Computed values

## NiAs-type magnesium telluride, (11-20) surface, film 12.5 angstroms in thickness
r²SCAN results
VBM depth below vacuum: 5.95 eV

## ordered MoS1.5Te0.5 (space group #12), 2D form, 2L
HSE06+D3 results
VBM depth below vacuum: 6.36 eV

## AgLuTe2 (space group #113), (1 0 1) surface, film 7.7 angstroms in thickness
HSEsol results
VBM depth below vacuum: 5.80 eV

## RuBa2O2Se2 (space group #12), (0 1 0) surface, film 10.0 angstroms in thickness
HSE06 results
VBM depth below vacuum: 3.25 eV

## CuBSe2 (space group #33), (0 1 0) surface, film 3.7 angstroms in thickness
N12-SX results
VBM depth below vacuum: 5.54 eV

## InBiS2 (space group C2/m), (010) surface, 9.3 Å film
HISS results
remark: doubtful: this k-mesh is coarse for a metal
VBM depth below vacuum: 5.07 eV

## Hg2CdS3 (space group #9), (0 1 0) surface, film 6.2 angstroms in thickness
HLE16 results
VBM depth below vacuum: 7.18 eV

## CaCl2 (calcium chloride) (space group #136), (1 0 1) surface, film 13.9 angstroms in thickness
r²SCAN results
VBM depth below vacuum: 7.56 eV

## Sn2Pb3SeTe4 (space group #44), (1 0 0) surface, film 8.9 angstroms in thickness
r²SCAN results
VBM depth below vacuum: 4.54 eV

## ordered Cs0.2Rb0.8Br (space group #139), (1 1 0) surface, film 13.9 angstroms in thickness
mBEEF results
VBM depth below vacuum: 6.21 eV

## AgKF6 (space group #166), (11-20) surface, film 7.7 angstroms in thickness
HSEsol results
VBM depth below vacuum: 11.50 eV

## ZnHg3CdTe5 (space group #160), (11-20) surface, film 9.1 angstroms in thickness
PBEsol+D3(BJ) results
VBM depth below vacuum: 5.09 eV

## ZrO2 (zirconia), (110)-oriented slab, thickness: approx. 7 Å
HSE06@PBE results
VBM depth below vacuum: 7.12 eV

## ordered ZnSe0.2Te0.8 (space group #8), (0 1 0) surface, film 6.4 angstroms in thickness
BEEF-vdW results
VBM depth below vacuum: 5.53 eV

## CuGdO3 (space group #62), (1 0 0) surface, film 6.2 angstroms in thickness
r²SCAN results
VBM depth below vacuum: 5.86 eV

## Cu2LaF6 (space group #12), (0 1 0) surface, film 6.1 angstroms in thickness
HSE06 results
VBM depth below vacuum: 5.10 eV

## scheelite-type neodymium arsenate, (0 0 1) surface, film 5.7 angstroms in thickness
SCAN+rVV10 results
VBM depth below vacuum: 7.13 eV

## Al2In3N2P3 (space group #160), (11-20) surface, film 7.6 angstroms in thickness
r²SCAN results
VBM depth below vacuum: 5.59 eV

## Zr3SSe5 (space group #157), 2D form, 2L
HSEsol results
remark: doubtful
VBM depth below vacuum: 6.32 eV

## SnPb2SeTe2 (space group #156), (11-20) surface, film 4.4 angstroms in thickness
MS0 results
VBM depth below vacuum: 4.82 eV

## Ag2S3 (space group #43), (1 0 0) surface, film 6.0 angstroms in thickness
HISS results
VBM depth below vacuum: 6.60 eV

## SnGeS3 (space group #14), 2D form, 1L
MS-B86bl results
VBM depth below vacuum: 5.64 eV

## Sc2S3 (scandium(III) sulfide) (space group #70), (0 0 1) surface, film 5.5 angstroms in thickness
r²SCAN+D3(BJ) results
VBM depth below vacuum: 5.57 eV

## Sb2SSeTe, 2D form
HSE06 results
remark: doubtful: the cell's symmetry or starting geometry may have kept it from a lower structure
VBM depth below vacuum: 5.80 eV

## Rb3CrH6 (space group Fm-3m), (110) surface, 9.3 Å film
HISS results
VBM depth below vacuum: 5.42 eV

## beta-tellurium monoiodide (space group #12), 2D form, 2L
rev-vdW-DF2 results
VBM depth below vacuum: 5.91 eV

## Mg3Bi2 (magnesium bismuthide) (space group #167), (0001) surface, film 11.5 angstroms in thickness
r²SCAN-L results
VBM depth below vacuum: 5.13 eV

## AcOBr (actinium oxybromide) (space group #129), (1 0 0) surface, film 4.3 angstroms in thickness
HSE12 results
VBM depth below vacuum: 7.72 eV

## Ga2In2P3As (space group #156), (11-20) surface, film 10.1 angstroms in thickness
GGA-PBEsol results
VBM depth below vacuum: 5.15 eV

## ordered HgSe0.5Te0.5 (space group #115), (1 0 0) surface, film 6.7 angstroms in thickness
r²SCAN results
VBM depth below vacuum: 5.19 eV

## PbAt2 (space group #166), 2D form, 3L
GGA-PBEsol results
VBM depth below vacuum: 5.70 eV

## Sr2MgS3 (space group P-3m1), (10-10) surface, 10.5 Å film
LDA results
VBM depth below vacuum: 4.32 eV